First-principles data

With HSE06 on r²SCAN geometries, we obtain for an O atom (bonded to 4 In; 3.88 Å from the defect) at interstitial H (charge -1; as a hydroxyl; nearest metals In at 2.5 Å, Ga at 2.5 Å, In at 2.6 Å, In at 2.6 Å and In at 2.9 Å) in amorphous In-Ga oxide (In:Ga = 2:1) (remark: such values missed their lab check; a learned potential made the glass; it may ionize in a larger cell; metals trap two of the electrons, and in HSE06 such forms are almost never as stable as charge +1; includes a lasting rearrangement of the glass) a nuclear quadrupole coupling constant C_Q of ¹⁷O of -2.63 MHz. With r²SCAN, we obtain for an O atom (bonded to 2 In, 1 Ga and 1 Zn at 1.92 to 2.27 Å) in amorphous InGaZnO<sub>4</sub> quenched at 3 K/ps (defect-free, melt-quenched sample 8) (remark: such values missed their lab check; a learned potential made the glass) a nuclear quadrupole coupling constant C_Q of ¹⁷O of 1.41 MHz and a η<sub>Q</sub> of 0.28. Calculations on an O atom (of a hydroxyl; neighbours Zn at 2.02 Å (which has 4 O), In at 2.12 Å (5 O); H at 0.978 Å; 0.98 Å from the defect) at interstitial H (charge +1; as a hydroxyl; nearest metals Zn at 2.4 Å, In at 2.4 Å, Zn at 2.6 Å, Ga at 2.7 Å and Zn at 2.9 Å) in amorphous In-Ga-Zn-O (In:Ga:Zn = 2:2:1) with LAK on r²SCAN geometries (remark: such values missed their lab check; a learned potential made the glass) yield a nuclear quadrupole coupling constant C_Q of ¹⁷O of 6.49 MHz and a η<sub>Q</sub> of 0.70. With HSE06 on r²SCAN geometries, we obtain for an O atom (bonded to 3 Ga and 1 Zn; 3.10 Å from the defect) at interstitial H (charge -1; as H on metal; nearest metals Zn at 1.6 Å, Ga at 1.8 Å, Ga at 2.7 Å, Ga at 3.4 Å and Ga at 3.4 Å) in amorphous In-Ga-Zn oxide (In:Ga:Zn = 1:4:1) (remark: such values missed their lab check; a learned potential made the glass; usually not the lowest form at this charge; the sign means little, as η is near 1) a nuclear quadrupole coupling constant C_Q of ¹⁷O of -2.52 MHz.